DFT results

Crystal, System, Theory, Remark, Result
"CF₃ adsorbed at the fluorinated (-111) face of monoclinic HfO₂, 18.3 F per square nanometre", "adsorbed without dissociation, 0.76/nm²", HSE06-D3//r2SCAN+rVV10, "not checked against measurements; the surface is metastable, as it has a lower form", adsorption energy (negative if bound) -0.21 eV
clean Mo(110) vs. a-Si₃N₄ bearing 4.3 NH₂/nm² and 4.3 NH/nm², "initial uptake of Mo(CO)6 after the inhibitor butyl(dimethylamino)dimethylsilane (100 Pa; a layer with a one-molecule gap in each cell wherever it stays), 10 Pa precursor partial pressure", transition-state theory on r2SCAN+rVV10 (no better than guessing on published processes), "this method missed its lab check on sticking probabilities; first steps on ideal surfaces, not a film's selectivity; one patch of a glass that a learned potential made; the slab has a lower form; this approach missed its lab check on selectivity; uptake on Mo(110) may be too high", log10 of the uptake rate on Mo(110) over that on Si3N4 (150 °C) 11.8; log10 of the uptake rate on Mo(110) over that on Si3N4 (250 °C) 10.3; log10 of the uptake rate on Mo(110) over that on Si3N4 (350 °C) 9.3
substitutional N on one Te site with an adjacent Te vacancy on the opposite side of free-standing monolayer 2H-MoTe₂, -, hybrid DFT (HSE06), the defect holds the carrier little better than the perfect sheet does; such values missed their lab check, transition level above valence band (-1/-2) 1.89 eV; transition level below conduction band (-1/-2) -0.32 eV; transition level relative to the vacuum level (-1/-2) -3.32 eV
bare RuAl(110), "N atom (bonded to 2 H, and to 2 Ru of the surface) of intact adsorbed NH2, coverage 1.00 per nm²", RPBE ΔSCF on r2SCAN+rVV10 geometries, "its lab check passed, but had no case like this", "core-level N 1s binding energy (from the Fermi level, calibrated to one measured line) 398.43 eV"
the reaction SiBr2N(CH3)2* → SiBrN(CH3)2* + Br* on Si-terminated hexagonal MoSi2(10-11), -, rev-vdW-DF2, -, Si-Br distance in the transition state (breaking bond) 2.86 Å; magnitude of the transition state's imaginary frequency (rigid slab) 75 cm-1; net Bader charge on the adsorbate in the transition state -0.62 e; zero-point correction to the forward barrier -0.02 eV
5-layer stack of GaS in AbbA BccB CaaC AbbA BccB stacking, "site letters run upward through the stack, cations lowercase and anions uppercase", HSE06-D3(BJ) on r2SCAN+rVV10 geometries, not checked against measurements, electrostatic potential step (vacuum above minus below) -28.0 mV; out-of-plane 2D polarization (positive upward) -0.248 pC/m
Si₄₀C₄₄H₆₀ model of a-SiC:H at 42 at% H, "reaction Si-C + HF → Si-F + H-C of one molecule with one Si-C bond, at one typical 1.92 Å bond of the attacked SiC4 unit, leaving-group C attached to 2 H and 2 Si, its other bonds at 103°, 109° and 120° to this one", transition-state theory on r2SCAN+rVV10, not checked against measurements; the glass is a bond-switching model; the highest of 2 saddles; no tunnelling or back reaction, "log10 of the prefactor in s⁻¹ (including the zero-point term, 25 °C) 13.0; log10 of the rate constant in s⁻¹ (once the molecule is beside the bond, 400 °C) 1.5; log10 of the rate per bond in s⁻¹ (in equilibrium with the gas at 1 bar, 400 °C) -9.4; log10 of the prefactor in s⁻¹ (including the zero-point term, 400 °C) 13.2; log10 of the rate constant in s⁻¹ (once the molecule is beside the bond, 900 °C) 6.5; log10 of the rate per bond in s⁻¹ (in equilibrium with the gas at 1 bar, 900 °C) -2.9"
Cl_O in amorphous In-Ga-Zn-O (In:Ga:Zn = 2:1:2), "averaged over sites, Fermi level at EC, chemical potentials from ½Cl₂ and ½O₂", DD-PBE0, "a learned potential made the glass; not checked against measurements; some of its traps are shallow in r2SCAN, and may ionise in a larger cell", formation energy (charge -1) 3.23 eV
C interstitial solute at the 86° (8 -9 1 5)/(4 -3 -1 -15) asymmetric GB in hcp-Ru, "site 1 of 84, sorted from most to least stable with an ML potential, 0.97 solute atoms nm⁻²", DFT (r2SCAN), not checked against measurements, segregation energy from its most stable site in bulk Ru (negative if bound) -1.64 eV
free pair of neutral krypton and palladium atoms, "lowest state identified, spin-unrestricted SCF", scalar-relativistic r2SCAN, -, net number of unpaired spins (1.5 Å apart) 0.00; net number of unpaired spins (1.6 Å apart) 0.00; net number of unpaired spins (1.8 Å apart) 0.00; net number of unpaired spins (2 Å apart) 0.00; net number of unpaired spins (2.2 Å apart) 0.00; net number of unpaired spins (2.4 Å apart) 0.00
free pair of neutral sulfur and lanthanum atoms, "lowest-lying state found, central collision (b = 0), energy in the centre-of-mass frame", scalar-relativistic ωB97M-V, not checked against measurements, distance of closest approach (at 1 eV) 1.775 Å; distance of closest approach (at 3 eV) 1.723 Å; distance of closest approach (at 10 eV) 1.595 Å; distance of closest approach (at 30 eV) 1.399 Å; distance of closest approach (at 100 eV) 1.121 Å; distance of closest approach (at 300 eV) 0.838 Å
Ti(NH₂)(HF)F₂* fragmentation step giving Ti(NH₂)F₂* + HF* on a TiN(100) slab with an N/Ti mixed termination, -, harmonic transition-state theory on RPBE//rev-vdW-DF2, freeing the products takes more than this barrier; a reactant or product has no intact minimum, log10 of the forward rate constant in s⁻¹ (200 °C) 12.7; log10 of the forward rate constant in s⁻¹ (300 °C) 12.7; log10 of the forward rate constant in s⁻¹ (400 °C) 12.8